First-principles data

formula & case & theory & remark & result \\
\hline
reaction Al(CH3)2Cl* + RuCl2(CO)3* → Al(CH3)2Cl2* + RuCl(CO)3* on the Al/Ru-terminated RuAl(110) surface & - & harmonic transition-state theory on optB88-vdW//rev-vdW-DF2 & the same calculation in rev-vdW-DF2 missed its lab check on barriers; a lower minimum lies just before the saddle; only an estimate, as no saddle converged; further bonds break past the saddle & log10 of the forward rate constant in site⁻¹ s⁻¹ at 200 °C and unit coverages 12.9; log10 of the forward rate constant in site⁻¹ s⁻¹ at 300 °C and unit coverages 12.7; log10 of the forward rate constant in site⁻¹ s⁻¹ at 400 °C and unit coverages 12.5 \\
CCO(ads) → CO(ads) + C(ads) on Ir(100) & - & harmonic transition-state theory on optB88-vdW//rev-vdW-DF2 & the same calculation in rev-vdW-DF2 missed its lab check on barriers & log10 of the forward rate coefficient in s⁻¹ at 200 °C 6.3; log10 of the forward rate coefficient in s⁻¹ at 300 °C 7.4; log10 of the forward rate coefficient in s⁻¹ at 400 °C 8.2; log10 of the reverse reaction rate per site in s⁻¹ at unit coverages and 300 °C -1.3 \\
MoOCl3* → MoCl3* + O* on Mo(110) already carrying 10.7 × 10¹⁴ Si adatoms/cm² & 1.12 nm² cell & harmonic transition-state theory on optB88-vdW//rev-vdW-DF2 & the same calculation in rev-vdW-DF2 missed its lab check on clean surfaces' barriers; the surface itself rearranges; only an estimate, as no saddle converged; may be too fast, as any rise to the separated fragments isn't counted & log10 of the forward rate coefficient in s⁻¹ at 200 °C 10.3; log10 of the forward rate coefficient in s⁻¹ at 300 °C 10.6; log10 of the forward rate coefficient in s⁻¹ at 400 °C 10.9; common logarithm of the reaction probability per molecule striking the surface from the gas at 300 °C 0.0 \\
reaction Zr(cyclo[C(CH2)CHCHCHCH])(MeCp)* → Zr(MeCp)* + cyclo[C(CH2)CHCHCHCH]* on Al-terminated D023-ZrAl3(110) & - & harmonic transition-state theory on RPBE//rev-vdW-DF2 & only an estimate, as no saddle converged & log10 of the forward rate coefficient in s⁻¹ at 200 °C 7.9; log10 of the forward rate coefficient in s⁻¹ at 300 °C 8.9; log10 of the forward rate coefficient in s⁻¹ at 400 °C 9.6; log10 of the reverse reaction rate per site in s⁻¹ at unit coverages and 300 °C -0.7 \\
reaction Si2Cl6* → 2 SiCl3* on Co/Si-terminated CoSi(100) precovered with 6.8 Cl per nm² & 1.17 nm² cell & harmonic transition-state theory on r2SCAN+rVV10//rev-vdW-DF2 & the same calculation in rev-vdW-DF2 missed its lab check on clean surfaces' barriers; the energy of spin polarization is rev-vdW-DF2's; the layer rearranges into a higher form than its reference, and a lower one may exist; only an estimate, as no saddle converged; the slab's lower magnetic state isn't used; may be too fast, as any rise to the separated fragments isn't counted & log10 of the forward rate coefficient in s⁻¹ at 200 °C -29.1; log10 of the forward rate coefficient in s⁻¹ at 300 °C -22.0; log10 of the forward rate coefficient in s⁻¹ at 400 °C -17.0; common logarithm of the reaction probability per surface collision from the gas phase at 300 °C, layer blocking not included -34.9 \\
reaction Rh(acac)(cod)* + O* → Rh(cyclo[CCH2CH2CHCHCH2CH2CH])(acac)* + OH* on Rh(100) & acac: acetylacetonate, cod: 1,5-cyclooctadiene & harmonic transition-state theory on optB88-vdW//rev-vdW-DF2 & the same calculation in rev-vdW-DF2 missed its lab check on barriers & log10 of the forward rate constant in site⁻¹ s⁻¹ at 200 °C and unit coverages 8.0; log10 of the forward rate constant in site⁻¹ s⁻¹ at 300 °C and unit coverages 8.8; log10 of the forward rate constant in site⁻¹ s⁻¹ at 400 °C and unit coverages 9.3; log10 of the reverse reaction rate per site in s⁻¹ at unit coverages and 300 °C 3.5 \\
decomposition of adsorbed Si3H8 to adsorbed SiH3SiHSiH3 and adsorbed H on silicon-terminated C54 TiSi2(111) with 5.9 preadsorbed iodine atoms per square nanometer & 1.36 nm² cell & harmonic transition-state theory on rev-vdW-DF2 & this method missed its lab check on clean surfaces' barriers; it may split as it lands; the layer has a lower arrangement that the search missed & log10 of the forward rate coefficient in s⁻¹ at 200 °C -0.3; log10 of the forward rate coefficient in s⁻¹ at 300 °C 1.7; log10 of the forward rate coefficient in s⁻¹ at 400 °C 3.1 \\
Hf(HF)NF3* → HfNF3* + HF* on Hf/N-terminated HfN(100) & - & harmonic transition-state theory on r2SCAN+rVV10//rev-vdW-DF2 & the same calculation in rev-vdW-DF2 missed its lab check on barriers; freeing the products takes more than this barrier; a reactant or product has no intact minimum & log10 of the forward rate coefficient in s⁻¹ at 200 °C 7.0; log10 of the forward rate coefficient in s⁻¹ at 300 °C 8.1; log10 of the forward rate coefficient in s⁻¹ at 400 °C 8.8 \\